Simulation summary

compound  space group  case  theory  net Bader charge of the Na atom in the transition state [e]  magnetic moment of Na at the transition state [μ_B]  V_rel (saddle point) [Å^3]  minimum Na-Ni distance at the transition state [Å]  minimum Na-Si distance at the transition state [Å]
trinickel silicide (Ni3Si)  #221  vacancy-mediated sodium diffusion, Ni-site substitutional–vacancy pair, vacancy also on the Ni site  r2SCAN  0.73  0  5.8  2.45  2.62